Computed values

electron-impact ion-pair formation from gas-phase AsH2(SH) yielding AsH2⁺ and SH⁻ / CCSD(T)//ωB97X-D3(BJ) (remark: not checked against measurements) / thermochemical reaction threshold ΔE(0 K) 9.60 eV